Within r²SCAN, GB diffusion of N in fcc Rh, Σ9 (114)[1-10] symmetric tilt boundary (remark: this method missed its lab check) is found to have an E_segr vs the solute in its ground-state site in bulk Rh (<0 = bound) of -1.24 eV.